Calculated properties

| formula | space group | case | method | remark | result |
|---|---|---|---|---|---|
| a-InGaZnO4 cooled at a rate of 3 × 10¹² K/s | - | O atom (bonded to 2 In and 1 Ga; 3.10 Å from the defect) at an O vacancy holding one H (charge -1; as H on metal; the missing O was bonded to 2 In and 2 Zn; nearest metals In at 1.7 Å, Zn at 1.9 Å, In at 2.1 Å, Zn at 2.4 Å and Ga at 3.4 Å) | r2SCAN meta-GGA | such values missed their lab check; a learned potential made the glass; it may ionize in a larger cell; metals trap two of the electrons, and in HSE06 such forms are almost never as stable as charge +1 | ¹⁷O quadrupolar coupling constant C_Q 5.16 MHz; quadrupole asymmetry parameter η 0.51 |
| elementary step Si2Cl6* → SiCl2SiCl3* + Cl* on the Si-terminated ZrSi2(021) surface, axes c < a < b | - | - | RPBE//rev-vdW-DF2 | not checked against measurements; an adsorbed state has a lower form, perhaps behind a barrier | reaction energy with each species adsorbed separately -0.96 eV |
| cleavage of Hf-O in Hf(OH)3-OAl(OH)2(H2O) (cluster model for doped/mixed HfO2) by HCl, in water | - | extra explicit H2O: 3, etchant: 1 mol/L, preassociated, pathway: direct, no adduct | LC-ωPBE-D3(BJ)/SMD//B3LYP-D4 | this method missed its lab check; the change with temperature is unreliable; the metal has fewer neighbors than in many solids, so may react far more easily than its film; the metal may hold too few waters; ωB97M-V's barriers on metals are below measured ones; forms with a further bridge, which can be much lower, were left out | lg(k/s⁻¹) per bond from Eyring theory at 80 °C and c(preassociated etchant) = 1 mol/L 3.9 |
| cobalt | Fm-3m, no. 225 | H adatom on the (111) surface, unreconstructed vicinal (332), close-packed B-type steps (triangular microfacet), terrace width 11.3 Å, one H per 7.3 Å of step length, H in an fcc site at the step, bound to 2 step-edge and 1 terrace Co | RPBE on rescaled PBEsol geometries | not checked against measurements | E − E(most stable terrace site) -0.04 eV |
| low quartz (silica) | - | Hf-Na pair (Hf_Si–Na_i), spin magnetic moments of 0 and 1 μB in charge states +1 and 0, respectively | HISS | one charge is never the lowest (negative U); such values missed their lab check | Franck-Condon photoionization energy for electron release from charge 0 3.04 eV; vertical emission energy for radiative hole capture at charge state 0 5.93 eV |
| Si–N bond-breaking reaction between HF and SiF3-N(SiH3)2 (silicon nitride in the cluster approximation) under aqueous conditions | - | 2 additional explicit H₂O, etchant at 1 mol L⁻¹, associative reaction path | ωB97M-V/SMD//B3LYP-D4 | this method missed its lab check | Gibbs energy of the third reaction intermediate (adduct) minus the summed Gibbs energies of the individual reactants at 25 °C -27.6 kJ/mol; Gibbs free energy change from the separated reactants to the product complex at 25 °C -31.6 kJ/mol |
| aqueous conversion of [Fe(C9H6NO)(H2O)4]²⁺ (octahedral, sextet, ligand bound by 1 phenolic O and 1 ring N) to [Fe(C9H6NO)(H2O)3]²⁺ (trigonal bipyramidal, sextet, ligand bound by 1 phenolic O and 1 ring N) | - | balanced by liquid water; ligand, in any protonation state: 8-hydroxyquinolinate | LC-ωPBE-D3(BJ)/SMD//B3LYP-D4 with no outer waters | not checked against measurements; a ligand is largely a radical, so the oxidation state is only formal | standard Gibbs free energy change at 25 °C 3.0 kJ/mol |
| non-crystalline In–Ga–Zn oxide with [In]:[Ga]:[Zn] = 2:3:1 | - | O atom (bonded to 2 In, 1 Ga and 1 Zn; 3.58 Å from the defect) at interstitial H (charge +1; as a hydroxyl; nearest metals Ga at 2.5 Å, Zn at 2.6 Å, Zn at 2.8 Å, In at 2.9 Å and In at 2.9 Å) | LAK on r2SCAN geometries | such values missed their lab check; a learned potential made the glass | ¹⁷O quadrupolar coupling constant C_Q -2.09 MHz |
| Al(CH3)3 on CH3-covered, Al-terminated Al3Ta(110) (CH3 coverage 8.6 nm⁻²) | - | supercell area of 1.4 nm² | rev-vdW-DF2 | an adsorbed state may be short-lived; it may split as it lands; the layer has a lower arrangement that the search missed | largest Al-C bond length inside the adsorbate 1.98 Å |
| reaction H2O + Al(OH)2(NH2)(H2O) → NH3 + Al(OH)3(H2O) in aqueous solution | - | pure water as a continuum only, non-dissociated solutes at 1 mol/L | PBE0-D3(BJ)/SMD//B3LYP-D4 | checked against only a few measurements | ΔG of reaction (25 °C) 29.3 kJ/mol |
| zinc-blende indium phosphide | F-43m, no. 216 | C-C pair (C_P–C_P), in the q = +2 charge state | r2SCAN meta-GGA | such values missed their lab check, which had only other elements; one k-point can split like atoms by about 0.3 eV | In 3d XPS binding energy shift from the pristine host (initial-state approximation, one atom 4.6 Å away from the defect center) 0.80 eV; mean initial-state P 2p binding energy shift of 2 atoms at 5.1 Å from the defect centre, relative to the pristine crystal 0.49 eV; P 2p XPS binding energy shift from the pristine host (initial-state approximation, one atom 5.8 Å away from the defect center) 0.34 eV |
| one iridium atom incorporated on the nickel sublattice of NiSi at 0.1 Å below the Ni/Si-terminated (010) face | - | unit cell with b < a < c | rev-vdW-DF2 | - | height of Ir relative to the top atomic plane of the clean surface 0.06 Å; off-site displacement of Ir 0.15 Å; Ir–Si nearest-neighbour distance 2.34 Å; Ir–Ni nearest-neighbour distance 2.69 Å; Ir Bader charge -1.34 e; maximum host-atom displacement 0.11 Å |
| amorphous In-Ga-Zn oxide (In:Ga:Zn = 3:2:1) | - | O atom (bonded to 2 Ga and 1 Zn; to 1 In, 2 Ga and 1 Zn without the defect; 1.68 Å from the defect) at interstitial H (charge +1; as a hydroxyl; nearest metals Ga at 2.4 Å, Ga at 2.6 Å, Ga at 2.6 Å, In at 2.6 Å and In at 2.9 Å) | r2SCAN meta-GGA | such values missed their lab check; a learned potential made the glass; the sign means little, as η is near 1 | ¹⁷O quadrupolar coupling constant C_Q -3.48 MHz; quadrupole asymmetry parameter η 0.92 |
| bare Cu(111) | - | C atom (in a molecule with no bond to the surface; bonded to 2 H and 2 C) of intact adsorbed Si(nPr)Cl3, coverage 1.14 per nm² | r2SCAN+rVV10 | at best metastable, as a reacted form is lower | d(C–H) 1.10 Å; shortest C–C bond length 1.52 Å; longest C–C bond length 1.53 Å; vertical offset Δz from the highest non-H atom of the pre-adsorption surface 3.6 Å |
| zinc-blende gallium phosphide | F-43m, no. 216 | Ga antisite on the P site (Ga_P), charge 0, spin 1, about C3v symmetry, nucleus: P with 4 Ga at 2.33 to 2.36 Å, 4.0 Å from the atom with the most spin, mean of 3 alike | DD-PBE0 on HSE06 geometries | the ground state is unsure | N↑ − N↓ in the atom's Voronoi cell 0.023 electrons |
| Ru2Al3 | I4/mmm | randomly placed F atoms on Ru sites, 6.0 per 100 lattice sites, or 15% of the Ru sites, atoms at rest, averaged over directions | LDA + Kubo-Greenwood on PBEsol geometries | many defects may have changed form on relaxing; not fully relaxed | residual electrical resistivity 172 uOhm cm; concentration-normalised residual resistivity of the defects 29 μΩ cm per % of sites |
| amorphous GeSe | - | reaction Ge-Se + HF → Ge-F + H-Se of one molecule with one Ge-Se bond, at one 2.55 Å bond picked for a low transition state, with the attacked Ge bonded to 2 Se, and the leaving Se to 2 Ge at an angle of 107° to the bond | r2SCAN+rVV10 | barely checked against measurements; a learned potential made the glass; probably about 0.2 eV too low, to judge by coupled cluster on molecules; the attacked bond doesn't fully break | E_TS (vs. free gas + empty glass) 0.27 eV; E_TS − E(lowest state of the molecule beside the bond) 0.64 eV |
| CoSi2 | Fm-3m | dissolved Pd, rich limits set by the pure elements or spontaneous vacancies, ignoring other compounds | optB86b-vdW on r2SCAN geometries | not checked against measurements; this route is in doubt | equilibrium interstitial diffusion activation energy Q in the Co-rich limit, measured from its lowest-energy site 2.66 eV; equilibrium interstitial diffusion activation energy Q in the Si-rich limit, measured from its lowest-energy site 3.33 eV |
| first transition state in the aqueous oxidation of the Si-Si bond of SiH(SiH3)(OH)-SiH3 (a cluster model of silicon) by H2O2 with NH3 | - | 3 further explicit waters, etchant at 1 mol/L, its parts already together, multistep oxidation; at this point: Si-O forms and H transfer | ωB97M-V/SMD//B3LYP-D4 | - | Si(central)–Si(leaving) Wiberg index 0.96; IAO charge on the central Si atom 0.69 e; IAO charge on the leaving Si 0.35 e; Wiberg index for the partially formed Si-O bond 0.09 |
| an extra Ta atom in organosilicate glass (SiCOH) with two methyl groups to three Si | - | charge 0, mean over cells' lowest sites | r2SCAN meta-GGA | this method missed its lab check; the glass is a bond-switching model | shortest interatomic distance from Ta 1.78 Å |
| the transition state in the aqueous cleavage of the Zr-O bond of Zr(OH)3-OZr(OH)3 (a cluster model of ZrO2) by water | - | 6 further explicit waters, in pure water, hydrolysis; at this point: Zr-O breaks | ωB97M-V/SMD//B3LYP-D4 | - | Zr-O WBO (bond to leaving group) 0.05; IAO charge on the central Zr atom 1.79 e; IAO charge on the leaving O -0.72 e |
| Sn replacing Si near the interface of a SiO2 overlayer on Si3N4 | - | 1.2 Å into the amorphous SiO2 from interface 2, at a site bonded to 1 N + 3 O, Fermi level at the VBM of amorphous Si3N4, against grey Sn and Si | r2SCAN meta-GGA | one site in one model; not checked against measurements | formation energy (q = 0) 4.24 eV; formation energy (q = -1) 6.08 eV; formation energy (q = -2) 8.32 eV |
| non-crystalline In–Ga–Zn oxide with [In]:[Ga]:[Zn] = 1:1:2 | - | Zn atom (bonded to 4 O; 3.13 Å from the defect) at interstitial H (charge +1; as a hydroxyl; nearest metals Ga at 2.5 Å, In at 2.6 Å, In at 2.7 Å, Ga at 2.9 Å and Zn at 3.0 Å) | r2SCAN meta-GGA | not checked against measurements; a learned potential made the glass; without the cell's charged background, about 0.2 eV higher per unit of positive charge; with the core hole its sign may differ | initial-state contribution to the Zn 1s binding energy shift from the average over Zn atoms in the defect-free film -0.21 eV; initial-state ΔBE(Zn 1s) vs. the same atom without the defect -0.05 eV |
| layered hexagonal (held flat) AlN with Ca on 16.7% of the cation sites and Hf on 16.7% of the cation sites | - | clamped to the wurtzite phase's (0001) plane at -1% biaxial strain, one quasi-random Al32Ca8Hf8N48 cell | r2SCAN+rVV10 | - | Bader charge of Al (average) 2.50 e; Bader charge of Ca (average) 1.38 e; Bader charge of Hf (average) 2.32 e; Bader charge of N (average) -2.29 e |